Simulation summary

formula; space group; method; result
Sc6PdGa5; Cmmm; r2SCAN meta-GGA; "real part ε1 of the complex permittivity for 633 nm light 1.3; ε″(633 nm) 22"
C19H20Ru; P-1; r²SCAN+rVV10; "closest C–H contact distance 1.08 Å; NN C–C separation 1.37 Å; closest Ru–C contact distance 2.12 Å"
tetragonal CsCaICl2; P4/mmm, tetragonal; r²SCAN+rVV10; "mh* (ab plane) 2.2 m_0; m*h,∥c 1.1 m_0"
triclinic C9H12N4S; P-1, triclinic; r²SCAN+rVV10; "density-of-states mass of conduction electrons 18 m_0; NC (300 K) 1.9e+21 cm^-3; energy separation to the next conduction band 0.07 eV; hole mass 23 m_0; valence band DOS mass 19 m_0; 300 K effective density of valence-band states NV 2e+21 cm^-3"